Within HSE12s, rhombohedral AlGa2BP4 in R3m (-0.75% equibiaxial strain in (11-20)) is found to have a calculated smallest valence-to-conduction band gap at the same k-point of 1.612 eV.
monoclinic Mo2NbHf in Pm was studied in PET-OMat-S (machine-learned potential), where its G_VRH equals 49.49 GPa, its aggregate Young's modulus Y (VRH) equals 135.8 GPa, its VRH Poisson's ratio equals 0.372, its longitudinal acoustic velocity (polycrystalline average) equals 4.716 km/s, its transverse sound velocity vt of the polycrystalline aggregate equals 2.131 km/s and its Debye temperature from elastic constants equals 274.8 K.
hexagonal NiRhTa in P6_3/mmc was studied in LDA, where its mean atomic volume equals 13.4 A^3/atom.
Within mBEEF, monoclinic GeHfO3 in P2_1/m is found to have an electron effective mass m* of 0.83 mₑ.
Within vdW-DF3-opt2, Si5C in I-4m2 is found to have a calculated band gap of 0.00 eV.
Within PET-MAD-S 1.6 (machine-learned potential), rhombohedral Mo2O3 in R-3c is found to have a lowest zone-centre optic mode frequency (negative when imaginary) of 195.2 cm-1.
Zr2InC in R-3m was studied in MACE-MPA-0 (machine-learned potential), where its lowest zone-centre optic mode frequency (negative when imaginary) equals 82.45 cm-1.
Within PBEsol+D3(BJ), BaAg2SnTe4 in I222 is found to have a calculated band gap of 0.00 eV.
Within SevenNet-l3i5 (machine-learned potential), triclinic ZnCu2GeTe3Se in P1 is found to have a transverse sound velocity vt of the polycrystalline aggregate of 1.812 km/s and a Debye temperature from elastic constants of 203.1 K.
Within HSE06+BSE, hexagonal MoO3 in P6_3 ((10-10) plane strained biaxially by +2.4%, remaining dimensions unchanged) is found to have an Eb (lowest direct exciton) of 0.694 eV, a lowest optically allowed excitonic transition energy of 3.330 eV and a BSE refractive index at 589 nm of 2.543. Experimentally, unstrained MoO3 (Pnma) has a refractive index of 2.3.
trigonal Be4Cd2S3Se3 in P3m1 was studied in HSE06, where its electron effective mass m* equals 0.30 mₑ.
Within vdW-DF-cx, C38-type AlMnGe (uniaxial strain ε = -1% along [001]) is found to have a magnetic moment per atom of 0.67 μ_B/atom. Experimentally, unstrained AlMnGe (Cu2Sb type, P4/nmm) has a saturation moment per atom of 0.567 μB.
Within rVV10, monoclinic As2STeSe in P2/m (using the Sb2STeSe cell parameters) is found to have a lowest zone-centre optic mode frequency (negative when imaginary) of -142.8 cm-1.
Within r²SCAN+rVV10, cubic Rh4NbSc in F-43m is found to have a density of states within about 0.2 eV of the Fermi energy of 1.183 states/eV per atom.
cubic AlCdIrTi in F-43m was studied in BLYP, where its calculated smallest valence-to-conduction band gap at the same k-point equals 0.789 eV.
Within r2SCAN, cubic ZnRuZrSc in F-43m is found to have a density of states within about 0.2 eV of the Fermi energy of 0.663 states/eV per atom, a free-carrier plasma energy averaged over all directions of 4.049 eV and a (ρλ)_avg over directions of 12.30 10⁻¹⁶ Ω m².
Within r2SCAN, cubic CdTe is found to have a lattice thermal conductivity (κxx + κyy + κzz)/3 at 300 K of 6.502 W m⁻¹ K⁻¹ and an average κL at 300 K (isotopically pure) of 6.642 W m⁻¹ K⁻¹. Experiment gives CdTe (F-43m) a thermal conductivity of 6.3 W/(m K) (cubic, 300 K).
rhombohedral Ga2CdSe2 in R-3m was studied in PBEsol, where its ρ equals 5.232 g/cm3, its mean distance to the closest neighbouring atom equals 2.696 Å, its unit cell dimension a equals 3.716 Å and its ⟨d⟩ from the Cd site to its 12 NNs equals 3.713 Å.
Within rev-vdW-DF2, monoclinic NbTiB2 in Pm is found to have a mean atomic volume of 11.0 A^3/atom.
Within PBEsol+DMFT, orthorhombic FeIrCaGe2 in F222 is found to have a largest lasting magnetic moment of any d shell in the paramagnetic regime of 1.368 μB, a highest instantaneous on-site magnetic moment of the d electrons of 2.108 μB and an effective mass enhancement of 2.368.
Within r2SCAN, Al4NP2As in Pm is found to have a mean atomic volume of 18.0 A^3/atom.
Within BLYP, PdNi2Sn4 in R-3m (at 8 GPa) is found to have a calculated band gap of 0.00 eV.
Within TM, tetragonal CdLiCsS2 in I-4m2 is found to have a direction-averaged hole mass mh (harmonic mean) of 0.781 mₑ.
Within r2SCAN, rhombohedral Cs2H6GeO6 in R-3 is found to have an εs of 6.4.
AlInSbBi in Pmm2 was studied in LDA (remark: without LO-TO splitting), where its highest-frequency Γ mode without LO–TO splitting equals 295 cm-1.
trigonal Sn3Mg3S2Se4 in P-3m1 was studied in r2SCAN, where its mean atomic volume equals 22.9 A^3/atom.
Within MACE-MPA-0 (machine-learned potential), tetragonal InSc2YN4 in I-4m2 is found to have a single-crystal elastic constant C44 of 131.3 GPa, a VRH Poisson's ratio of 0.223, a longitudinal acoustic velocity (polycrystalline average) of 7.793 km/s, a transverse sound velocity vt of the polycrystalline aggregate of 4.653 km/s and a Debye temperature from elastic constants of 657.0 K.
Within r2SCAN, rhombohedral ZnCd3S3Te in R3m is found to have an electron effective mass m* of 0.14 mₑ.
tetragonal AgCu3Cl4 in I-42m (+1.6% equibiaxial strain in (001)) was studied in PBEsol, where its mean atomic volume equals 20.1 A^3/atom.
Within PBE0, NiPdAg2O4 in P2/m (+1% biaxial strain in the (001) plane) is found to have a calculated smallest valence-to-conduction band gap at the same k-point of 2.883 eV, a strain energy of 1.511 meV per atom and a mean in-plane stress σ∥ (positive = tensile) of 1.972 GPa.
Within vdW-DF2, CdInSbS in R3m is found to have a formation energy from the elements of -0.39 eV per atom.
hexagonal CuLuO2 in P6_3/mmc (-1.5% equibiaxial strain in (10-10)) was studied in MS0, where its strain energy equals 7.958 meV per atom and its mean in-plane stress σ∥ (positive = tensile) equals -4.196 GPa.